Computed values

Crystal	Theory	Remark	Thermochemical threshold energy at 0 K [eV]
gas-phase dissociative electron attachment e⁻ + SiCl2(NMe3) → SiCl2⁻ + NMe3	ωB97M-V//ωB97X-D3(BJ)	not checked against measurements	0.08
gas-phase electron-impact dissociative ionization e + BH(NH2) → BH⁺ + NH2 + 2e	ωB97M-V//ωB97X-D3(BJ)	not checked against measurements	14.75
gas-phase electron-impact dissociative ionization CFCl + e⁻ → Cl⁺ + CF + 2e⁻	CCSD(T)//ωB97X-D3(BJ)	-	16.27
SiFBrI + Br⁻ channel of DEA to gaseous SiFBr2I	ωB97M-V//ωB97X-D3(BJ)	not checked against measurements	0.62